{"formula": "Ti solute at the (101̄3)[12̄10] STGB in hcp Ru", "case": "substitutional at Ru site, 4.5 solute atoms/nm²", "xc": "r²SCAN + Landauer transport", "remark": "this method missed its lab check on pure metals' clean boundaries; may not be converged", "ΔRA relative to the clean boundary [fΩ m²]": 0.185, "area-specific resistance [fΩ m²]": 0.504, "mean electron reflection probability [%]": 47.0, "conductance per area from the Landauer formula [×10¹⁵ S/m²]": 0.9324}
{"formula": "O at the Σ11 STGB (boundary plane (113), tilt axis [11̄0]) in fcc Ir", "case": "substitutional at Ir site, 2.72 solute atoms/nm²", "xc": "PBEsol with spin–orbit coupling + Landauer transport", "remark": "the same calculation in r2SCAN missed its lab check on pure metals' clean boundaries; may not be converged", "ΔRA relative to the clean boundary [fΩ m²]": 0.163, "area-specific resistance [fΩ m²]": 0.495, "mean electron reflection probability [%]": 48.9, "conductance per area from the Landauer formula [×10¹⁵ S/m²]": 0.9883}
{"formula": "Ni-decorated Σ19 (116)/[11̄0] STGB in BCC Mo", "case": "substitutional at Mo site, 1.63 solute atoms/nm²", "xc": "PBEsol + Landauer transport", "remark": "the same calculation in r2SCAN missed its lab check on pure metals' clean boundaries; may not be converged", "ΔRA relative to the clean boundary [fΩ m²]": -0.080, "area-specific resistance [fΩ m²]": 0.740, "mean electron reflection probability [%]": 48.5, "conductance per area from the Landauer formula [×10¹⁵ S/m²]": 0.6550}
{"formula": "Σ5 (310) symmetric tilt grain boundary about the [001] axis in L12 Al₃Sc, with Si substituting for Sc", "case": "solute concentration per unit boundary area: 0.95 nm⁻²", "xc": "r²SCAN + Landauer transport", "remark": "this method missed its lab check on pure metals' clean boundaries; may not be converged", "ΔRA relative to the clean boundary [fΩ m²]": 0.080, "area-specific resistance [fΩ m²]": 1.87, "mean electron reflection probability [%]": 52.0, "conductance per area from the Landauer formula [×10¹⁵ S/m²]": 0.2775}
{"formula": "N-decorated Σ3(111)/[11̄0] coherent twin GB in fcc-Cu", "case": "interstitial solute, N/A = 3.01 nm⁻²", "xc": "LAK + Landauer transport", "remark": "the same calculation in r2SCAN missed its lab check on pure metals' clean boundaries; may not be converged", "ΔRA relative to the clean boundary [fΩ m²]": 0.518, "area-specific resistance [fΩ m²]": 0.544, "mean electron reflection probability [%]": 37.7, "conductance per area from the Landauer formula [×10¹⁵ S/m²]": 0.6940}
{"formula": "interstitial C at the (011) twin boundary in C54 TiSi2", "case": "0.88 solute atoms per nm², with a the shortest axis and c the longest", "xc": "PBEsol + Landauer transport", "remark": "the same calculation in r2SCAN missed its lab check on pure metals' clean boundaries", "ΔRA relative to the clean boundary [fΩ m²]": 0.344, "area-specific resistance [fΩ m²]": 1.12, "mean electron reflection probability [%]": 40.7, "conductance per area from the Landauer formula [×10¹⁵ S/m²]": 0.3626}
{"formula": "P on the Ni site at the Σ3 (111)[11̄0] symmetric tilt grain boundary of CsCl-type NiAl", "case": "solute concentration per unit boundary area: 3.52 nm⁻²", "xc": "PBEsol + Landauer transport", "remark": "the same calculation in r2SCAN missed its lab check on pure metals' clean boundaries; may not be converged", "ΔRA relative to the clean boundary [fΩ m²]": 0.417, "area-specific resistance [fΩ m²]": 1.10, "mean electron reflection probability [%]": 54.4, "conductance per area from the Landauer formula [×10¹⁵ S/m²]": 0.4958}
{"formula": "Ni at the Σ3 (111)[11̄0] symmetric tilt grain boundary in bcc W", "case": "interstitial solute, N/A = 5.75 nm⁻²", "xc": "PBEsol with spin–orbit coupling + Landauer transport", "remark": "the same calculation in r2SCAN missed its lab check on pure metals' clean boundaries; may not be converged", "ΔRA relative to the clean boundary [fΩ m²]": -0.42, "area-specific resistance [fΩ m²]": 1.03, "mean electron reflection probability [%]": 44.8, "conductance per area from the Landauer formula [×10¹⁵ S/m²]": 0.4368}